- Ti4CuTe8 [No. 216]: r2SCAN lattice constant a 11.23 Å, density 5.986 g/cm³, mean distance to the nearest neighbour 2.667 Å, mean distance from Ti to its 6 nearest neighbours 2.791 Å
- WTiSiGe3 [No. 5]: r2SCAN lattice constant a 4.834 Å, lattice constant b 8.664 Å, lattice constant c 4.944 Å, density 8.777 g/cm³, mean distance to the nearest neighbour 2.553 Å, mean distance from Ti to its 14 nearest neighbours 2.898 Å
- In5AlN4As2 [No. 156], Cd-on-In substitution (Cd_In) (site 1 of 5), 1 out of 15: r2SCAN lattice constant a 3.634 Å, lattice constant c 19.04 Å, mean distance from the doped site to its nearest neighbour 2.149 Å, change in volume per atom -0.825 %
- wadsleyite (Mg2SiO4) [Imma], Cd substituting for Si, 1 in 8: HSE06 lattice constant a 5.768 Å, lattice constant b 11.58 Å, lattice constant c 8.329 Å, mean distance from the doped site to its 4 nearest neighbours 2.121 Å, change in volume per atom 3.371 %
- Ga3AlAsSb3 [No. 1]: r2SCAN lattice constant a 4.268 Å, lattice constant b 7.381 Å, lattice constant c 7.391 Å
- BaRuO3 [No. 186], Fe-on-Ru substitution (Fe_Ru), dopant: Fe, 25%: r2SCAN lattice constant a 5.739 Å, lattice constant c 4.979 Å
- La2InBi5 [No. 65]: r2SCAN lattice constant a 9.671 Å, lattice constant b 9.963 Å, lattice constant c 5.119 Å
- BaPb2F5I [No. 129], Sn-on-Pb substitution (Sn_Pb) (4-fold site), 1 out of 8: r2SCAN lattice constant a 6.021 Å, lattice constant c 10.04 Å, mean distance from the doped site to its 4 nearest neighbours 2.237 Å, change in volume per atom -0.624 %
- CdHgZn2S4 [P-42m]: r2SCAN lattice constant a 5.598 Å, lattice constant c 5.735 Å
- C11b Ti2Pd, Au-on-Ti substitution (Au_Ti), 1 out of 18: r2SCAN lattice constant a 3.088 Å, lattice constant c 10.05 Å, mean distance from the doped site to its 14 nearest neighbours 2.967 Å, change in volume per atom 0.246 %
- BaPb2I6 [No. 166]: rVV10 lattice constant a 4.774 Å, lattice constant c 61.81 Å
- MgCd6Se3Te4 [R3m], In substituting for Cd (site 5 of 6), 1 in 18: r2SCAN lattice constant a 4.519 Å, lattice constant c 76.97 Å, mean distance from the doped site to its 4 nearest neighbours 2.806 Å, change in volume per atom 0.802 %
- ordered Sn0.5Ge0.25Si0.25 [No. 186]: r2SCAN lattice constant a 4.257 Å, lattice constant c 14.27 Å
- Ga2Ge2O7 [No. 12], In-on-Ge substitution (In_Ge), 1 out of 6: r2SCAN lattice constant a 6.543 Å, lattice constant b 8.054 Å, lattice constant c 5.183 Å, mean distance from the doped site to its 4 nearest neighbours 2.074 Å, change in volume per atom 4.412 %
- HfNb2Mo [No. 123], Pb-on-Nb substitution (Pb_Nb), 1 out of 16: r2SCAN lattice constant a 3.265 Å, lattice constant c 6.938 Å, mean distance from the doped site to its 13 nearest neighbours 3.074 Å, change in volume per atom 0.853 %
- θ-TaN [No. 187], B-on-N substitution (B_N), 1 out of 18: r2SCAN lattice constant a 2.949 Å, lattice constant c 2.885 Å, mean distance from the doped site to its 6 nearest neighbours 2.237 Å, change in volume per atom 0.893 %
- Hf3Ti2S4Se6, Ga substituting for Ti (next to 1 S and 5 Se) in a sheet, 1 in 4: r2SCAN lattice constant a 3.632 Å, lattice constant b 15.94 Å, height between the outermost atoms 3.427 Å, change in area per atom 0.168 %
- IrNi2CuAl4 [No. 25], Au-on-Ni substitution (Au_Ni) (site 2 of 4), dopant: Au, 25%: r2SCAN lattice constant a 2.963 Å, lattice constant b 5.900 Å, lattice constant c 11.89 Å, mean distance from the doped site to its 8 nearest neighbours 2.645 Å, change in volume per atom 4.208 %
- Sr2PdZn3Ga4 [No. 21], Pb-on-Ga substitution (Pb_Ga) (site 2 of 3), 1 out of 12: PBEsol lattice constant a 6.207 Å, lattice constant b 6.212 Å, lattice constant c 10.45 Å, mean distance from the doped site to its 4 nearest neighbours 2.772 Å, change in volume per atom 2.075 %
- Y6As5S [No. 12]: r2SCAN lattice constant a 7.076 Å, lattice constant b 12.26 Å, lattice constant c 7.076 Å
- MgZnGa4O8 [No. 12], Si-on-Ga substitution (Si_Ga) (4-fold site), 1 out of 8: r2SCAN lattice constant a 10.12 Å, lattice constant b 5.908 Å, lattice constant c 5.850 Å, mean distance from the doped site to its 4 nearest neighbours 1.678 Å, change in volume per atom 0.454 %
- ZrIrGa5 [No. 123], vanadium-on-Zr substitution, 1 out of 4: PBEsol lattice constant a 4.211 Å, lattice constant c 6.552 Å, mean distance from the doped site to its 14 nearest neighbours 2.904 Å, change in volume per atom -1.358 %
- MgSnN2 [No. 122]: r2SCAN lattice constant a 4.828 Å, lattice constant c 9.566 Å
- In4Ga4SSe7 [P1]: r2SCAN+D3(BJ) lattice constant a 3.866 Å, lattice constant b 6.712 Å, lattice constant c 16.88 Å